According to HSE06 hybrid DFT, the zirconium-scandium pair (ZrHf–ScHf) in monoclinic HfO2 (charge +1, spin 1, about C1 symmetry, nucleus: O with 1 Zr at 2.04 Å, 1 Hf at 2.07 Å and 1 Sc at 2.16 Å, 2.56 Å from the atom with the most spin) has an isotropic hyperfine parameter a for ¹⁷O of -6.64 MHz, an anisotropic part b of the ¹⁷O hyperfine interaction (A∥ = a_iso + 2b) of -6.89 MHz, a quadrupolar coupling constant χ of oxygen-17 of -1.47 MHz, an asymmetry parameter η of 0.68, a ∫(ρ↑ − ρ↓) dV over the atom's Voronoi cell of 0.081 electrons and a s contribution to the site's PAW-sphere spin magnetisation of 0.002 electrons. At the PBEsol on HSE06 geometries level, the yttrium-carbon pair (YAl–CO) in α-Al2O3 (charge +3, spin 1/2, about C1 symmetry, nucleus: O with 1 C at 1.41 Å, 2 Al at 1.91 to 2.11 Å and 1 Y at 2.39 Å, 1.41 Å from the atom with the most spin) shows an isotropic hyperfine parameter a for ¹⁷O of -2.92 MHz, an anisotropic part b of the ¹⁷O hyperfine interaction (A∥ = a_iso + 2b) of -12.9 MHz, a quadrupolar coupling constant χ of oxygen-17 of -7.40 MHz and a ∫(ρ↑ − ρ↓) dV over the atom's Voronoi cell of 0.074 electrons. At the r2SCAN on HSE06 geometries level, the carbon-aluminum pair (CO–AlZr) in monoclinic ZrO2 (charge 0, spin 1/2, on the O site with 3 Zr at a mean 2.09 Å, about C1 symmetry, nucleus: O with 3 Zr at 2.10 to 2.19 Å, 2.76 Å from the atom with the most spin) (remark: this charge is never the stable one; in a test radical the isotropic part was over 25% off the all-electron value) shows an isotropic hyperfine parameter a for ¹⁷O of -15.6 MHz and an anisotropic part b of the ¹⁷O hyperfine interaction (A∥ = a_iso + 2b) of -5.77 MHz.